crystal  space group  system  theory  remark  highest zone-center phonon frequency [cm-1]
GeV2C2Sn  P3m1  fixed GeSi2C2Sn cell  r2SCAN  doubtful: the cells may be in different spin or electronic states, so their differences needn't come from the stated change; without LO-TO splitting  687
RaMgPH  P3m1  biaxially strained by +1% in the (0001) plane  HSEsol  without LO-TO splitting  979
CsTlPb2Cl6  R3  -  HSE06  without LO-TO splitting  238
Ba6Te2S3Se  C2  -  PBEsol  without LO-TO splitting  199
YRu2GeSi  I4mm  +3% biaxial strain in the (001) plane, other dimensions held  PET-OMat-S (machine-learned potential)  without LO-TO splitting  354
BaIn2O4  I41/amd  on the lattice of BaAu2O4  r²SCAN+D3(BJ)-ATM  without LO-TO splitting  624
RbRhTe2  P-3m1  -  r2SCAN  without LO-TO splitting  194
GaAl3N4  P-43m  biaxially strained by -0.75% in the (001) plane  r2SCAN  without LO-TO splitting  734